Task: estimate the r²SCAN result for AsCd2Ge2P3 [C2].
Answer: average volume of cadmium atoms by Bader partitioning 21.7 Å³, average volume of germanium atoms by Bader partitioning 17.5 Å³, average volume of arsenic atoms by Bader partitioning 28.2 Å³ and average volume of phosphorus atoms by Bader partitioning 26.1 Å³

Task: estimate the r²SCAN result for La2Ag3ZnSn4 [P-4m2].
Answer: ρλ figure of merit along the worst transport axis 84.7 ×10⁻¹⁶ Ω m²

Q: What does r2SCAN+U+rVV10 give for Br6CsSnTi [C2]?
A: The electron band mass is 11.00 m_0.

Q: What does r²SCAN give for TiVW14 [Cmmm]?
A: The volume-specific absorption cross-section σ_abs/V of a small sphere in H₂O (400–700 nm) is 11 μm²/μm³ and the volume-specific absorption cross-section σ_abs/V of a small sphere in H₂O (700–1350 nm) is 4.2 μm²/μm³.

Q: What does r²SCAN give for GeLaRh [I4_1md]?
A: The bulk modulus K is 102 GPa.

Task: estimate the r2SCAN+rVV10 result for Cd2Rb2S4Sr [C2/m].
Answer: average volume of rubidium atoms by Bader partitioning 28.7 Å³, average volume of strontium atoms by Bader partitioning 18.5 Å³, average volume of cadmium atoms by Bader partitioning 19.6 Å³ and average volume of sulfur atoms by Bader partitioning 34.2 Å³

Task: estimate the r²SCAN result for Ba2CuLa4O10Pt [Cmmm].
Answer: B/G 2.34, speed of longitudinal sound waves 5.12 km/s, S-wave velocity VS 2.67 km/s, average speed of sound 2.99 km/s, characteristic Debye temperature Θ 357 K and lower limit of lattice thermal conductivity 0.94 W m-1 K-1

Task: estimate the r²SCAN result for GaNiY [Pnma].
Answer: real part of the dielectric function at 633 nm -3.3 and imaginary permittivity ε″ at 633 nm 18

Task: estimate the r2SCAN+U result for Cu3Nb2O12Ti2 [C2/m].
Answer: 3d-projected electron count per Cu site in the occupied bands 9.2, Cu 3d-band center vs. VBM (occupied states) -3.42 eV, 3d-projected electron count per Ti site in the occupied bands 1.8, Ti 3d-band center vs. VBM (occupied states) -3.35 eV, 4d-projected electron count per Nb site in the occupied bands 2.5 and Nb 4d-band center vs. VBM (occupied states) -4.27 eV

Q: What does r2SCAN+rVV10 give for AgNb2S4Se2 [C2/m]?
A: The reflectance at 450 nm is 35 %, the reflectance at 550 nm is 35 %, the reflectance at 633 nm is 38 % and the reflectance at 650 nm is 38 %.

Q: What does HSE06 give for C16H16N2O2 [P-1]?
A: The theoretical electronic band gap is 3.41 eV.

Task: estimate the r²SCAN result for Cr5Ir [P4/mmm].
Answer: average volume of chromium atoms by Bader partitioning 11.9 Å³ and average volume of iridium atoms by Bader partitioning 19.2 Å³

Q: What does HSE06 give for Ca2FeO4 [I41/acd]?
A: The largest absolute integrated magnetization in any Fe atomic sphere is 3.45 μ_B.

Task: estimate the r²SCAN result for La2OS2 [Cmc2_1].
Answer: mean Bader charge on lanthanum atoms 2.00 e, mean Bader charge on oxygen atoms -1.35 e and mean Bader charge on sulfur atoms -1.32 e

Q: What does r2SCAN+rVV10 give for CeSe3TlZn [Cmcm]?
A: The V/N is 28.2 Å3/atom.

Q: What does r²SCAN give for ClGa3Li4O12Si3 sodalite?
A: The bulk modulus is 58.7 GPa.

Q: What does r²SCAN give for Pd2Cu2Zn7 [Imm2]?
A: The enthalpy of formation is -0.24 eV atom⁻¹.

Task: estimate the r²SCAN result for La6MgAl5 [Cmmm].
Answer: mean Bader charge on lanthanum atoms 1.06 e, mean Bader charge on magnesium atoms 0.25 e and mean Bader charge on aluminum atoms -1.32 e

Task: estimate the r2SCAN shifted to the HSE06 gap result for F7RbYbZr [Cmcm].
Answer: refractive index n (λ → ∞) 1.80, high-frequency dielectric constant ε∞ 3.24, refractive index at 589 nm 2.15, optical anisotropy Δn in the long-wavelength limit 0.433, birefringence (λ = 589 nm) 0.623 and photon energy at which the direct absorption coefficient reaches 1 μm⁻¹ 1.78 eV

Q: What does r2SCAN+rVV10 give for C12H8O4Pb [C2/c]?
A: The elastic stiffness constant C11 is 71.4 GPa, the elastic stiffness constant C12 is 30.7 GPa, the elastic stiffness constant C13 is 14.1 GPa, the elastic stiffness constant C22 is 29.4 GPa, the elastic stiffness constant C23 is 10.1 GPa and the elastic stiffness constant C33 is 26.7 GPa.

Task: estimate the r²SCAN result for AlLaNi2 [P6_3/mmc].
Answer: rigidity modulus 34.8 GPa, Young's modulus E 92.1 GPa, Poisson ratio 0.32, crystal density 6.36 g/cm^3, bulk modulus 85.7 GPa and universal anisotropic index 0.70

Task: estimate the r2SCAN+rVV10 result for Cs2S3Ti [Cmcm].
Answer: electron band mass 1.10 m_0

Task: estimate the r2SCAN+rVV10 result for the 121Sb Mössbauer effect in SbSe2 [Cmcm].
Answer: Sb Mössbauer shift δ (w.r.t. InSb) -6.30 mm/s, Sb quadrupole coupling constant 1.31 mm/s, Vzz at the Sb nucleus -2.99 ×10²¹ V/m² and ηQ(Sb) 0.85

Task: estimate the r²SCAN result for Mg3PdRu2Sn3 [P-62m].
Answer: density of states at the Fermi energy 0.42 per eV per atom

Q: What does r2SCAN+U give for O6TaV2 [Amm2]?
A: The average volume of tantalum atoms by Bader partitioning is 9.0 Å³, the average volume of vanadium atoms by Bader partitioning is 7.4 Å³ and the average volume of oxygen atoms by Bader partitioning is 12.0 Å³.

Q: What does r²SCAN give for Rb2K2IrO4 [C2/m]?
A: The elastic stiffness constant C11 is 53.5 GPa, the elastic stiffness constant C12 is 21.8 GPa, the elastic stiffness constant C13 is 20.1 GPa, the elastic stiffness constant C22 is 88.0 GPa, the elastic stiffness constant C23 is 11.9 GPa and the elastic stiffness constant C33 is 55.7 GPa.

Task: estimate the r²SCAN result for EuSiN2 [I-42d].
Answer: Si–N nearest-neighbor distance 1.75 Å and Eu–N nearest-neighbor distance 2.58 Å

Q: What does r²SCAN give for Al2S3SeZn [P1]?
A: The Vzz at the Zn nucleus is 1.09 ×10²¹ V/m², the ηQ(Zn) is 0.52, the absolute value of the nuclear quadrupole coupling constant of zinc is 3.21 MHz, the highest zero-field quadrupole resonance frequency of the Zn nuclei is 0.918 MHz, the Vzz at the Se nucleus is -14.9 ×10²¹ V/m² and the ηQ(Se) is 0.23.

Task: estimate the r2SCAN+U+rVV10 result for Fe2I8NaRb [P-3].
Answer: net magnetic moment μ 0.00 Bohr magnetons per atom

Task: estimate the r²SCAN result for AsN2Pu4Sb2 [C2/m].
Answer: Vzz at the Sb nucleus -7.21 ×10²¹ V/m², ηQ(Sb) 0.37, absolute value of the nuclear quadrupole coupling constant of antimony 94.6 MHz, highest zero-field quadrupole resonance frequency of the Sb nuclei 27.7 MHz, Vzz at the As nucleus 15.2 ×10²¹ V/m² and ηQ(As) 0.03

Task: estimate the r²SCAN result for Ag4Au5 [I4/mmm].
Answer: wavelength of the reflectance dip 440 nm and R_min at the reflectivity dip 36 %

Task: estimate the r²SCAN result for C2CaLaNi8 [P6/mmm].
Answer: mean Bader charge on calcium atoms 1.30 e, mean Bader charge on lanthanum atoms 1.41 e, mean Bader charge on nickel atoms -0.09 e and mean Bader charge on carbon atoms -0.98 e